First-principles data

Calculations on Ta5Sb [Cmmm] with HISS+SOC (remark: doubtful: it includes the strain energy of another functional's geometry) yield a structural energy difference relative to the P2/m form of -0.87 meV/atom.